compound  symmetry  system  theory  remark  mean transverse normal strain [%]
PSe  P-3m1  +1.5% uniaxial strain along [11-20]  PBE+D3(BJ)  -  -0.524
SnSi5C6  P3m1  +3% uniaxial strain along [11-20]  DFT (LDA)  -  -0.504
Ti-Mo-Fe compound TiMo3Fe8  P3m1  -1% uniaxial strain along [0001]  DFT (LDA)  -  0.298
ordered LiTa0.5Nb0.5O3  R-3  +1.5% uniaxial strain along [11-20]  DFT-PBE  -  -0.313
low cristobalite (SiO2)  -  +1% uniaxial strain along [110]  DFT-PBE  -  0.067
Si8Ge3C3Sn2  P3m1  +1% uniaxial strain along [0001]  DFT-PBE  -  -0.295
ordered Ta0.5Nb0.5C  P4/mmm  -0.75% uniaxial strain along [110]  DFT-r2SCAN  -  0.174
tetragonal perovskite BaTiO3  -  -1.2% uniaxial strain along [001]  DFT-PBE  -  0.257
ZrZnP (zirconium zinc phosphide)  P-62m  +2.4% uniaxial strain along [0001]  DFT-PBE  -  -0.805
ordered In0.75Ga0.25Se  P3m1  +1.5% uniaxial strain along [1-100]  PBE+D3(BJ)  -  -0.366
alpha-Si3N4  P31c  +0.5% uniaxial strain along [1-100]  DFT-PBEsol  -  -0.122
WSiGe  P3_212  -0.75% uniaxial strain along [0001]  DFT-r2SCAN  -  0.236
Li-Ag-In-Sn compound Li4AgInSn2  R-3m  -1.5% uniaxial strain along [11-20]  DFT-PBE  -  0.601
CrCuSeTe  P3m1  -1.6% uniaxial strain along [0001]  DFT-PBEsol  doubtful  0.619
Ba2ZrTiO6  P4/mmm  -0.8% uniaxial strain along [110]  DFT-r2SCAN  -  0.192
RuCoAl2  P4/mmm  +2% uniaxial strain along [110]  DFT-PBEsol  -  -0.580
ordered Mg0.5Zn0.5Se  P3m1  +0.75% uniaxial strain along [11-20]  DFT-PBE  -  -0.240
ordered Mg0.6Zn0.4O  R-3m  -3% uniaxial strain along [0001]  DFT-PBEsol  -  0.711
NaMgAs  P4/nmm  +1.5% uniaxial strain along [001]  DFT-PBE  -  -0.329
Ca4ZnO5 (calcium zinc oxide)  I4/mmm  +3% uniaxial strain along [001]  DFT-PBE  -  -0.700
ordered In0.5Ga0.5N  P3m1  -1.5% uniaxial strain along [11-20]  DFT-PBEsol  -  0.408
Zr10CrSb5  I422  -1% uniaxial strain along [110]  DFT-PBEsol  -  0.268
ordered AlTe0.5Se0.25S0.25  P3m1  +1% uniaxial strain along [1-100]  PBE+D3(BJ)  -  -0.226
TaNb2C3  R32  -1.5% uniaxial strain along [0001]  DFT-PBEsol  -  0.332